Relaxed structures from a DFT study of P substituting for Cu at the metastable form of the coincidence interface of Al-terminated θ-CuAl2(001) with N-terminated WC-type TaN(0001)

They can include metastable forms and reference structures, such as a clean host or a free molecule. Learned potentials proposed many of the starting structures, and made any amorphous part.

A periodic cell (Al70Cu34N60PTa45), relaxed in r2SCAN with the first 48 atoms held:
210
Lattice="6.0007 6.0007 0 -12.0015 6.0007 0 1.5466 -1.2578 23.6513" pbc="T T T"
Al -7.892 7.924 0.047
Al -6.105 5.568 0.12
Cu -2.652 1.959 0.206
Cu -4.352 3.866 0.343
Cu -5.018 10.538 0.312
Cu 1.978 3.51 0.372
Ta -8.828 6.54 19.531
Ta 0.406 1.334 19.592
Ta -2.414 2.139 19.618
Ta -5.202 2.934 19.637
Ta 2.379 3.336 19.554
Ta -8.042 3.743 19.617
Ta -0.398 4.147 19.63
Ta 4.409 5.306 19.619
Ta -6.038 5.78 19.596
Ta 1.585 6.112 19.632
Ta -4.007 7.711 19.58
Ta -6.847 8.548 19.637
Ta -4.772 10.523 19.595
Ta -3.206 4.921 19.688
Ta -1.187 6.921 19.667
N 3.502 2.132 20.94
N -4.922 4.561 20.943
N -5.625 7.399 20.919
N 1.612 0.13 20.959
N -1.195 0.928 21.035
N -3.982 1.686 20.997
N 0.813 2.938 20.982
N -1.954 3.702 20.976
N 5.672 4.163 21.024
N 2.797 4.888 21.023
N -7.68 5.395 20.961
N 0.007 5.747 20.972
N -2.795 6.582 20.977
N -3.623 9.255 21.001
N -0.79 8.56 21.191
Al 0.096 -0.261 22.008
Al -0.747 2.615 22.022
Al -6.528 4.344 21.976
Al 3.145 6.457 22.017
Al -2.45 8.074 22.05
Al -5.279 8.895 21.996
Al 3.174 0.556 22.096
Al 2.391 3.307 22.133
Cu -4.434 6.116 22.146
Al 0.831 8.003 22.429
Cu -2.296 4.646 22.769
Al 0.194 5.395 22.819
Cu -0.276 2.627 0.228
Cu 0.594 7.708 0.616
Cu 4.339 4.431 0.686
Cu -1.972 4.714 0.671
Cu -8.524 5.213 0.705
Cu -5.372 8.007 0.724
Al -10.379 6.847 1.018
Al 2.296 5.952 1.424
Al -3.252 8.978 1.647
Al -3.901 6.073 1.712
Al -1.079 0.776 1.801
Al 0.15 4.337 2.111
Al -1.273 7.02 2.076
Al -3.069 2.811 2.321
Al -5.903 3.873 2.269
Al -7.133 6.777 2.297
Al -8.863 8.793 2.397
Al -5.961 9.937 2.41
Cu 0.83 2.009 3.011
Cu -8.082 4.668 3.119
Cu -2.096 4.92 3.148
Cu 3.932 4.92 3.187
Cu 0.878 7.696 3.186
Cu -5.055 7.767 3.172
Al -9.209 6.779 4.225
Al -1.145 2.819 4.362
Al 5.946 5.862 4.367
Al -3.06 6.903 4.406
Al 2.931 6.865 4.406
Al -4.13 9.865 4.384
Al -4.189 3.869 4.501
Al 1.796 3.99 4.513
Al -6.055 5.729 4.488
Al -7.226 8.715 4.522
Al -1.127 8.752 4.507
Al -0.065 5.846 4.577
Cu 0.864 1.866 5.543
Cu -8.178 4.863 5.523
Cu -2.126 4.859 5.533
Cu 3.91 4.848 5.639
Cu -5.107 7.866 5.552
Cu 0.931 7.878 5.767
Al -1.118 0.867 6.705
Al -2.933 2.844 6.729
Al 2.921 2.751 6.685
Al -4.22 5.778 6.697
Al -10.221 5.902 6.662
Al -6.212 3.92 6.795
Al -0.015 3.85 6.799
Al -7.17 6.881 6.777
Al -1.145 6.942 6.838
Al -3.134 8.847 6.795
Al -6.19 9.833 6.799
Al 2.034 5.873 6.899
Cu -2.078 4.924 7.892
Cu -8.327 4.889 7.96
Cu -5.124 7.829 7.981
Al 1.071 8.107 8.452
Cu -2.309 1.514 8.899
Al 4.268 5.161 8.908
Al -4.982 10.768 8.946
Al 0.285 1.474 9.006
Al -6.068 5.66 9.019
Al -8.909 6.952 9.011
Al 2.143 3.481 9.076
Al -3.293 6.635 9.083
Cu -7.032 8.729 9.178
Cu -0.968 9.235 9.175
Cu -0.32 4.01 9.322
Cu -0.833 6.667 9.335
P -3.12 3.604 9.415
Cu 1.695 5.917 9.35
Cu -3.398 9.075 9.355
Al 3.981 3.714 11.247
Al -9.209 4.902 11.189
Al -1.62 5.213 11.245
Al 5.936 5.778 11.227
Al -7.229 6.962 11.201
Al -2.282 8.013 11.215
Al -5.194 8.929 11.183
Al 1.949 1.727 11.279
Al -0.891 2.59 11.269
Al -6.349 4.118 11.323
Al 1.144 4.521 11.32
Al -4.408 6.03 11.338
Al 3.114 6.539 11.283
Al 0.458 7.257 11.306
N -1.235 0.932 12.307
N -7.629 5.318 12.278
N -10.42 6.11 12.314
N -5.601 7.336 12.268
N -8.416 8.119 12.329
N -0.786 8.493 12.347
N -6.402 10.126 12.303
N 0.795 2.905 12.372
N -1.943 3.729 12.441
N -4.868 4.563 12.416
N 2.802 4.891 12.358
N -0.009 5.696 12.41
N -2.789 6.502 12.359
N 1.975 7.649 12.403
N -3.607 9.319 12.361
Ta 0.38 1.319 13.808
Ta -2.431 2.135 13.785
Ta -5.192 2.919 13.788
Ta 2.396 3.313 13.821
Ta -3.211 4.899 13.793
Ta 4.388 5.323 13.806
Ta -6.022 5.73 13.803
Ta 1.594 6.108 13.844
Ta -8.816 6.516 13.787
Ta -1.207 6.911 13.835
Ta -4.006 7.724 13.799
Ta -6.805 8.525 13.788
Ta -2.014 9.715 13.8
Ta -4.812 10.521 13.79
Ta -0.403 4.114 13.851
N 1.585 0.12 15.228
N -1.22 0.927 15.243
N 3.595 2.122 15.229
N 5.591 4.124 15.232
N -4.816 4.527 15.241
N -7.619 5.32 15.233
N -5.61 7.332 15.234
N -3.611 9.324 15.234
N -4.014 1.727 15.253
N 0.79 2.915 15.255
N -2.018 3.724 15.258
N 2.798 4.922 15.255
N -0.017 5.73 15.281
N -2.814 6.519 15.254
N -0.808 8.526 15.25
Ta 0.386 1.321 16.696
Ta -2.412 2.126 16.713
Ta -5.211 2.927 16.718
Ta 2.392 3.325 16.695
Ta -8.004 3.719 16.703
Ta -0.413 4.126 16.727
Ta -3.212 4.924 16.726
Ta 4.395 5.326 16.706
Ta -6.009 5.726 16.699
Ta 1.592 6.129 16.725
Ta -8.81 6.521 16.677
Ta -1.208 6.926 16.732
Ta -4.006 7.719 16.7
Ta -6.807 8.527 16.696
Ta -4.808 10.521 16.693
N 1.579 0.129 18.108
N -1.212 0.926 18.132
N 3.588 2.136 18.104
N 0.785 2.925 18.121
N 5.592 4.129 18.134
N 2.8 4.934 18.133
N -7.616 5.33 18.117
N -5.626 7.344 18.118
N -3.607 9.326 18.123
N -4.014 1.736 18.154
N -2.02 3.733 18.161
N -4.814 4.533 18.158
N -0.012 5.737 18.159
N -2.803 6.514 18.16
N -0.809 8.536 18.156

A periodic cell (Al70Cu34N60PTa45), relaxed in r2SCAN with the first 48 atoms held:
210
Lattice="6.0007 6.0007 0 -12.0015 6.0007 0 1.5466 -1.2578 23.6513" pbc="T T T"
Al -7.892 7.924 0.047
Al -6.105 5.568 0.12
Cu -2.652 1.959 0.206
Cu -4.352 3.866 0.343
Cu -5.018 10.538 0.312
Cu 1.978 3.51 0.372
Ta -8.828 6.54 19.531
Ta 0.406 1.334 19.592
Ta -2.414 2.139 19.618
Ta -5.202 2.934 19.637
Ta 2.379 3.336 19.554
Ta -8.042 3.743 19.617
Ta -0.398 4.147 19.63
Ta 4.409 5.306 19.619
Ta -6.038 5.78 19.596
Ta 1.585 6.112 19.632
Ta -4.007 7.711 19.58
Ta -6.847 8.548 19.637
Ta -4.772 10.523 19.595
Ta -3.206 4.921 19.688
Ta -1.187 6.921 19.667
N 3.502 2.132 20.94
N -4.922 4.561 20.943
N -5.625 7.399 20.919
N 1.612 0.13 20.959
N -1.195 0.928 21.035
N -3.982 1.686 20.997
N 0.813 2.938 20.982
N -1.954 3.702 20.976
N 5.672 4.163 21.024
N 2.797 4.888 21.023
N -7.68 5.395 20.961
N 0.007 5.747 20.972
N -2.795 6.582 20.977
N -3.623 9.255 21.001
N -0.79 8.56 21.191
Al 0.096 -0.261 22.008
Al -0.747 2.615 22.022
Al -6.528 4.344 21.976
Al 3.145 6.457 22.017
Al -2.45 8.074 22.05
Al -5.279 8.895 21.996
Al 3.174 0.556 22.096
Al 2.391 3.307 22.133
Cu -4.434 6.116 22.146
Al 0.831 8.003 22.429
Cu -2.296 4.646 22.769
Al 0.194 5.395 22.819
Cu -0.27 2.601 0.205
Cu 0.588 7.705 0.61
Cu 4.337 4.421 0.694
Cu -1.974 4.702 0.663
Cu -8.52 5.195 0.703
Cu -5.369 7.993 0.726
Al -10.376 6.837 1.004
Al 2.29 5.93 1.416
Al -3.902 6.058 1.707
Al -3.264 8.971 1.665
Al -1.08 0.761 1.807
Al 0.134 4.268 2.092
Al -1.285 6.989 2.063
Al -3.068 2.79 2.32
Al -5.914 3.85 2.26
Al -7.137 6.757 2.298
Al -8.874 8.761 2.39
Al -5.96 9.911 2.414
Cu 0.831 1.953 3.012
Cu -8.08 4.65 3.118
Cu -2.107 4.892 3.143
Cu 0.877 7.653 3.149
Cu 3.928 4.893 3.189
Cu -5.058 7.733 3.185
Al -9.218 6.76 4.25
Al -1.152 2.777 4.328
Al 5.938 5.829 4.39
Al 2.925 6.828 4.42
Al -3.054 6.858 4.412
Al -4.135 9.85 4.383
Al -4.192 3.833 4.49
Al 1.813 3.927 4.457
Al -6.052 5.698 4.494
Al -0.079 5.781 4.499
Al -7.232 8.692 4.525
Al -1.15 8.713 4.477
Cu -8.171 4.841 5.521
Cu 0.837 1.816 5.577
Cu -2.116 4.819 5.565
Cu 3.905 4.818 5.648
Cu -5.119 7.831 5.559
Cu 0.889 7.775 5.672
Al -0.018 3.871 6.635
Al -1.182 0.89 6.707
Al 2.867 2.731 6.695
Al -3.034 2.818 6.681
Al -4.174 5.755 6.684
Al -10.206 5.856 6.708
Al -3.11 8.822 6.717
Al -6.162 3.867 6.753
Al -1.179 6.824 6.815
Al -7.165 6.877 6.777
Al -6.203 9.812 6.803
Al 1.974 5.666 6.882
Cu -1.974 4.723 8.041
Cu -8.239 4.846 7.962
Cu -5.047 7.852 7.996
Al 1.003 7.81 8.23
Cu -4.31 4.101 8.64
Cu -2.339 1.862 8.929
Al 0.339 1.259 9.016
Al 4.319 5.289 8.954
Al -8.885 6.939 9.003
Al -4.869 10.51 8.95
Al 2.165 3.511 9.081
Al -6.127 5.811 9.093
Al -3.345 6.45 9.132
Cu -6.67 3.317 9.19
Cu -6.972 8.75 9.2
Cu -3.096 8.904 9.233
Cu -0.937 6.744 9.332
P -0.435 3.672 9.353
Cu 1.866 5.954 9.377
Al 3.991 3.727 11.238
Al -9.207 4.909 11.173
Al 5.968 5.746 11.229
Al -7.221 6.962 11.222
Al 0.486 7.291 11.244
Al -5.192 8.932 11.183
Al 1.96 1.732 11.26
Al -0.887 2.521 11.348
Al -6.341 4.141 11.349
Al 1.228 4.548 11.314
Al -1.633 5.299 11.278
Al 3.144 6.58 11.291
Al -2.284 8.035 11.254
Al -4.435 6.056 11.372
N -1.224 0.915 12.342
N 3.588 2.126 12.332
N 0.788 2.92 12.336
N -7.635 5.323 12.302
N -10.416 6.118 12.325
N -5.601 7.354 12.306
N -3.601 9.319 12.331
N -6.401 10.133 12.323
N -1.951 3.747 12.375
N -4.865 4.576 12.432
N 2.822 4.905 12.377
N -0.002 5.695 12.36
N -2.793 6.521 12.38
N 1.972 7.661 12.406
N -0.781 8.503 12.358
Ta 0.384 1.325 13.812
Ta -2.436 2.143 13.787
Ta -5.193 2.924 13.792
Ta 2.395 3.318 13.817
Ta -0.406 4.123 13.83
Ta -3.211 4.909 13.795
Ta 4.392 5.327 13.818
Ta -6.024 5.739 13.819
Ta 1.593 6.114 13.835
Ta -8.817 6.522 13.792
Ta -1.201 6.918 13.836
Ta -4.004 7.734 13.81
Ta -6.806 8.533 13.796
Ta -2.013 9.723 13.805
Ta -4.809 10.527 13.794
N 1.585 0.126 15.231
N -1.219 0.933 15.245
N -4.015 1.73 15.25
N 3.592 2.128 15.23
N 0.786 2.924 15.249
N -2.017 3.731 15.249
N 5.592 4.13 15.238
N -4.815 4.532 15.245
N -7.62 5.325 15.239
N -5.61 7.339 15.242
N -3.61 9.33 15.239
N 2.796 4.927 15.254
N -0.015 5.731 15.273
N -2.811 6.525 15.256
N -0.806 8.531 15.252
Ta 0.386 1.327 16.697
Ta -2.412 2.13 16.712
Ta -5.21 2.93 16.72
Ta 2.391 3.329 16.695
Ta -8.004 3.722 16.706
Ta -0.413 4.129 16.721
Ta -3.21 4.927 16.727
Ta 4.395 5.33 16.709
Ta -6.008 5.729 16.705
Ta 1.592 6.131 16.723
Ta -8.81 6.526 16.68
Ta -1.206 6.928 16.732
Ta -4.005 7.722 16.704
Ta -6.807 8.531 16.7
Ta -4.808 10.525 16.696
N 1.579 0.132 18.108
N -1.212 0.93 18.132
N 3.587 2.138 18.105
N 0.784 2.928 18.12
N 5.593 4.132 18.136
N 2.799 4.936 18.132
N -7.616 5.332 18.119
N -5.626 7.346 18.12
N -3.607 9.329 18.124
N -4.014 1.737 18.153
N -2.018 3.735 18.159
N -4.813 4.535 18.159
N -0.012 5.738 18.157
N -2.801 6.516 18.159
N -0.809 8.537 18.156

A periodic cell (Al70Cu34N60PTa45), relaxed in r2SCAN with the first 48 atoms held:
210
Lattice="6.0007 6.0007 0 -12.0015 6.0007 0 1.5466 -1.2578 23.6513" pbc="T T T"
Al -7.892 7.924 0.047
Al -6.105 5.568 0.12
Cu -2.652 1.959 0.206
Cu -4.352 3.866 0.343
Cu -5.018 10.538 0.312
Cu 1.978 3.51 0.372
Ta -8.828 6.54 19.531
Ta 0.406 1.334 19.592
Ta -2.414 2.139 19.618
Ta -5.202 2.934 19.637
Ta 2.379 3.336 19.554
Ta -8.042 3.743 19.617
Ta -0.398 4.147 19.63
Ta 4.409 5.306 19.619
Ta -6.038 5.78 19.596
Ta 1.585 6.112 19.632
Ta -4.007 7.711 19.58
Ta -6.847 8.548 19.637
Ta -4.772 10.523 19.595
Ta -3.206 4.921 19.688
Ta -1.187 6.921 19.667
N 3.502 2.132 20.94
N -4.922 4.561 20.943
N -5.625 7.399 20.919
N 1.612 0.13 20.959
N -1.195 0.928 21.035
N -3.982 1.686 20.997
N 0.813 2.938 20.982
N -1.954 3.702 20.976
N 5.672 4.163 21.024
N 2.797 4.888 21.023
N -7.68 5.395 20.961
N 0.007 5.747 20.972
N -2.795 6.582 20.977
N -3.623 9.255 21.001
N -0.79 8.56 21.191
Al 0.096 -0.261 22.008
Al -0.747 2.615 22.022
Al -6.528 4.344 21.976
Al 3.145 6.457 22.017
Al -2.45 8.074 22.05
Al -5.279 8.895 21.996
Al 3.174 0.556 22.096
Al 2.391 3.307 22.133
Cu -4.434 6.116 22.146
Al 0.831 8.003 22.429
Cu -2.296 4.646 22.769
Al 0.194 5.395 22.819
Cu -0.268 2.619 0.239
Cu 0.598 7.692 0.626
Cu 4.348 4.391 0.68
Cu -1.957 4.688 0.683
Cu -8.521 5.177 0.7
Cu -5.355 7.961 0.726
Al -10.353 6.833 0.988
Al 2.318 5.926 1.402
Al -3.24 8.935 1.629
Al -1.046 0.699 1.721
Al -3.884 6.027 1.717
Al 0.171 4.314 2.137
Al -1.273 6.955 2.096
Al -3.092 2.751 2.333
Al -5.861 3.791 2.288
Al -7.136 6.737 2.299
Al -8.87 8.748 2.394
Al -5.958 9.834 2.396
Cu 0.824 1.948 2.98
Cu -8.046 4.591 3.108
Cu -2.098 4.842 3.175
Cu 3.947 4.869 3.152
Cu 0.887 7.57 3.204
Cu -5.036 7.684 3.186
Al -9.196 6.675 4.177
Al 5.973 5.788 4.309
Al -1.133 2.737 4.362
Al 2.954 6.773 4.41
Al -4.111 9.78 4.37
Al 1.796 3.903 4.507
Al -6.035 5.645 4.494
Al -3.053 6.795 4.45
Al -7.207 8.612 4.504
Al -1.121 8.657 4.516
Al -4.187 3.755 4.55
Al -0.088 5.724 4.613
Cu 0.909 1.764 5.494
Cu -8.162 4.771 5.519
Cu -2.137 4.725 5.595
Cu 3.919 4.742 5.58
Cu -5.095 7.782 5.571
Cu 0.931 7.728 5.766
Al -0.985 0.676 6.702
Al -2.872 2.61 6.693
Al 2.924 2.667 6.674
Al -4.206 5.703 6.745
Al -10.176 5.817 6.651
Al -0.053 3.67 6.824
Al -6.188 3.83 6.816
Al -7.164 6.819 6.754
Al -3.107 8.766 6.784
Al -6.196 9.782 6.77
Al 2.012 5.62 6.887
Al -1.223 6.762 6.853
Cu -2.153 4.712 8.039
Cu -8.279 4.823 7.955
Cu -5.129 7.866 8.007
Al 0.995 7.831 8.284
Al -4.984 10.652 8.94
Al 0.315 1.45 8.972
Cu -4.447 4.196 9.041
Al 4.234 5.357 8.955
Al -8.927 6.891 9.009
Al 2.238 3.448 9.078
Al -6.23 5.838 9.082
Al -3.33 6.582 9.1
P -2.754 2.661 9.176
Cu -7.08 8.83 9.154
Cu -0.823 9.217 9.211
Cu -0.247 3.974 9.326
Cu -0.881 6.595 9.333
Cu -3.286 9.018 9.324
Cu 1.714 5.839 9.353
Al -9.211 4.91 11.178
Al 5.932 5.788 11.199
Al -7.233 6.965 11.222
Al -2.278 8.029 11.232
Al -5.196 8.94 11.162
Al 1.966 1.731 11.274
Al -0.863 2.61 11.276
Al 3.986 3.729 11.25
Al -6.346 4.144 11.334
Al 1.171 4.524 11.326
Al -1.577 5.259 11.271
Al 3.104 6.556 11.269
Al 0.466 7.291 11.266
Al -4.425 6.056 11.353
N 1.574 0.124 12.309
N -1.244 0.958 12.284
N 3.587 2.128 12.333
N 5.594 4.146 12.301
N -7.638 5.326 12.304
N -5.604 7.36 12.285
N -3.609 9.33 12.347
N 0.803 2.915 12.369
N -1.951 3.754 12.403
N -4.872 4.585 12.426
N 2.804 4.901 12.365
N 0.002 5.716 12.403
N -2.79 6.518 12.36
N 1.97 7.664 12.395
N -0.785 8.509 12.357
Ta 0.376 1.333 13.802
Ta -2.435 2.152 13.773
Ta -5.194 2.932 13.788
Ta 2.396 3.323 13.823
Ta -8.018 3.728 13.803
Ta -0.406 4.128 13.842
Ta -3.213 4.915 13.791
Ta 4.386 5.34 13.801
Ta -6.027 5.745 13.813
Ta 1.593 6.123 13.839
Ta -8.821 6.527 13.791
Ta -1.205 6.925 13.837
Ta -4.008 7.739 13.8
Ta -6.808 8.54 13.79
Ta -4.817 10.536 13.785
N 1.581 0.13 15.227
N -1.223 0.939 15.238
N -4.015 1.738 15.248
N 3.592 2.132 15.231
N 5.588 4.137 15.23
N -4.817 4.538 15.243
N -7.623 5.33 15.237
N -5.613 7.344 15.238
N -3.614 9.335 15.235
N 0.786 2.926 15.252
N -2.02 3.735 15.251
N 2.797 4.933 15.252
N -0.017 5.739 15.278
N -2.815 6.529 15.254
N -0.809 8.536 15.252
Ta 0.384 1.329 16.694
Ta -2.413 2.133 16.709
Ta -5.212 2.934 16.718
Ta 2.391 3.332 16.695
Ta -8.006 3.726 16.704
Ta -0.414 4.133 16.724
Ta -3.212 4.931 16.725
Ta 4.394 5.334 16.704
Ta -6.01 5.732 16.702
Ta 1.591 6.136 16.723
Ta -8.812 6.528 16.678
Ta -1.209 6.933 16.732
Ta -4.007 7.726 16.701
Ta -6.808 8.534 16.697
Ta -4.811 10.528 16.692
N 1.578 0.133 18.107
N -1.213 0.931 18.131
N 3.587 2.139 18.105
N 0.784 2.929 18.12
N 5.591 4.134 18.134
N 2.799 4.938 18.132
N -7.617 5.333 18.118
N -5.627 7.348 18.119
N -3.608 9.33 18.123
N -4.014 1.74 18.153
N -2.02 3.737 18.16
N -4.815 4.537 18.158
N -0.012 5.74 18.158
N -2.803 6.518 18.159
N -0.809 8.539 18.156

A periodic cell (Al70Cu34N60PTa45), relaxed in r2SCAN with the first 48 atoms held:
210
Lattice="6.0007 6.0007 0 -12.0015 6.0007 0 1.5466 -1.2578 23.6513" pbc="T T T"
Al -7.892 7.924 0.047
Al -6.105 5.568 0.12
Cu -2.652 1.959 0.206
Cu -4.352 3.866 0.343
Cu -5.018 10.538 0.312
Cu 1.978 3.51 0.372
Ta -8.828 6.54 19.531
Ta 0.406 1.334 19.592
Ta -2.414 2.139 19.618
Ta -5.202 2.934 19.637
Ta 2.379 3.336 19.554
Ta -8.042 3.743 19.617
Ta -0.398 4.147 19.63
Ta 4.409 5.306 19.619
Ta -6.038 5.78 19.596
Ta 1.585 6.112 19.632
Ta -4.007 7.711 19.58
Ta -6.847 8.548 19.637
Ta -4.772 10.523 19.595
Ta -3.206 4.921 19.688
Ta -1.187 6.921 19.667
N 3.502 2.132 20.94
N -4.922 4.561 20.943
N -5.625 7.399 20.919
N 1.612 0.13 20.959
N -1.195 0.928 21.035
N -3.982 1.686 20.997
N 0.813 2.938 20.982
N -1.954 3.702 20.976
N 5.672 4.163 21.024
N 2.797 4.888 21.023
N -7.68 5.395 20.961
N 0.007 5.747 20.972
N -2.795 6.582 20.977
N -3.623 9.255 21.001
N -0.79 8.56 21.191
Al 0.096 -0.261 22.008
Al -0.747 2.615 22.022
Al -6.528 4.344 21.976
Al 3.145 6.457 22.017
Al -2.45 8.074 22.05
Al -5.279 8.895 21.996
Al 3.174 0.556 22.096
Al 2.391 3.307 22.133
Cu -4.434 6.116 22.146
Al 0.831 8.003 22.429
Cu -2.296 4.646 22.769
Al 0.194 5.395 22.819
Cu -0.271 2.609 0.218
Cu 0.602 7.699 0.599
Cu 4.342 4.408 0.688
Cu -1.963 4.7 0.662
Cu -8.519 5.191 0.696
Cu -5.359 7.996 0.719
Al -10.361 6.84 1.008
Al 2.31 5.933 1.401
Al -3.906 6.035 1.717
Al -3.234 8.955 1.654
Al -1.048 0.723 1.764
Al -1.268 6.971 2.038
Al 0.17 4.284 2.117
Al -5.899 3.831 2.238
Al -3.039 2.775 2.319
Al -7.136 6.775 2.29
Al -8.869 8.771 2.4
Al -5.951 9.912 2.411
Cu 0.84 1.953 3.022
Cu -8.051 4.653 3.108
Cu -2.071 4.883 3.125
Cu 0.895 7.63 3.137
Cu 3.941 4.893 3.183
Cu -5.039 7.748 3.163
Al -9.19 6.745 4.242
Al -1.121 2.784 4.373
Al -4.147 3.848 4.441
Al -5.994 5.733 4.434
Al 5.964 5.815 4.382
Al 2.947 6.82 4.419
Al -3.038 6.857 4.365
Al -1.126 8.704 4.429
Al -4.095 9.866 4.357
Al 1.822 3.899 4.52
Al -0.041 5.757 4.533
Al -7.198 8.689 4.527
Cu -8.104 4.837 5.515
Cu -2.089 4.827 5.523
Cu -5.063 7.857 5.546
Cu 0.874 1.782 5.566
Cu 3.937 4.798 5.635
Cu 0.908 7.78 5.665
Al -5.996 3.954 6.581
Al -1.163 0.868 6.712
Al 2.939 2.66 6.692
Al -2.993 2.837 6.657
Al -4.11 5.827 6.689
Al -10.132 5.853 6.73
Al -3.059 8.831 6.673
Al -0.06 3.7 6.836
Al -1.175 6.811 6.784
Al -7.065 6.886 6.756
Al -6.143 9.861 6.798
Al 1.994 5.633 6.858
Cu -8.034 4.842 7.931
Cu -2.019 4.779 7.976
Cu -4.975 7.964 7.998
Al 1.041 7.819 8.169
Cu -4.25 4.144 8.588
Cu -2.276 1.994 8.937
Al 0.341 1.424 8.983
Al 4.29 5.368 8.975
Al -8.857 6.883 9.009
Al -4.82 10.521 8.975
Al 2.24 3.492 9.08
Al -6.034 6.012 9.099
Al -3.274 6.532 9.133
P -6.494 3.487 9.159
Cu -6.965 8.785 9.204
Cu -2.903 8.979 9.223
Cu -0.252 3.924 9.337
Cu -0.822 6.622 9.316
Cu 1.782 5.943 9.356
Al 3.975 3.738 11.249
Al -9.259 4.908 11.203
Al -1.578 5.223 11.237
Al 5.95 5.762 11.213
Al -7.23 6.959 11.239
Al -5.239 8.954 11.203
Al 1.951 1.737 11.261
Al -0.898 2.576 11.262
Al 1.175 4.517 11.311
Al 3.143 6.596 11.269
Al 0.469 7.243 11.301
Al -2.35 8.013 11.296
Al -6.377 4.173 11.384
Al -4.44 6.064 11.368
N 1.576 0.118 12.327
N -1.223 0.935 12.326
N 3.584 2.122 12.338
N 5.586 4.14 12.336
N -7.651 5.318 12.299
N -5.612 7.356 12.321
N -0.792 8.511 12.304
N -3.629 9.313 12.346
N 0.795 2.908 12.369
N -1.957 3.743 12.408
N -4.871 4.573 12.411
N 2.803 4.906 12.364
N -0.006 5.701 12.404
N -2.796 6.498 12.377
N 1.971 7.661 12.406
Ta 0.377 1.326 13.81
Ta -2.434 2.143 13.783
Ta -5.197 2.924 13.785
Ta 2.392 3.319 13.822
Ta -0.408 4.12 13.84
Ta -3.215 4.905 13.793
Ta 4.384 5.332 13.812
Ta -6.03 5.738 13.823
Ta 1.593 6.115 13.84
Ta -8.824 6.522 13.797
Ta -1.208 6.918 13.833
Ta -4.015 7.73 13.817
Ta -6.814 8.534 13.804
Ta -2.025 9.723 13.807
Ta -4.822 10.528 13.803
N 1.58 0.126 15.235
N -1.223 0.934 15.245
N -4.018 1.733 15.25
N 3.588 2.127 15.236
N 5.585 4.132 15.242
N -4.819 4.529 15.243
N -7.625 5.323 15.242
N -5.616 7.337 15.247
N -0.812 8.532 15.248
N -3.617 9.329 15.242
N 0.785 2.923 15.254
N -2.022 3.731 15.254
N 2.793 4.929 15.257
N -0.019 5.734 15.276
N -2.815 6.522 15.255
Ta 0.382 1.327 16.698
Ta -2.414 2.13 16.712
Ta -5.213 2.929 16.718
Ta 2.388 3.33 16.697
Ta -8.007 3.721 16.707
Ta -0.416 4.13 16.724
Ta -3.213 4.926 16.727
Ta 4.391 5.331 16.709
Ta -6.011 5.727 16.706
Ta 1.589 6.132 16.724
Ta -8.814 6.525 16.682
Ta -1.21 6.929 16.731
Ta -4.008 7.721 16.706
Ta -6.811 8.531 16.703
Ta -4.812 10.525 16.699
N 1.577 0.132 18.11
N -1.214 0.93 18.133
N 3.586 2.138 18.107
N 0.783 2.928 18.121
N 5.59 4.132 18.137
N 2.797 4.937 18.134
N -7.618 5.331 18.12
N -5.627 7.345 18.121
N -3.608 9.328 18.125
N -4.016 1.738 18.154
N -2.021 3.735 18.16
N -4.815 4.534 18.159
N -0.014 5.739 18.158
N -2.803 6.515 18.16
N -0.81 8.537 18.156
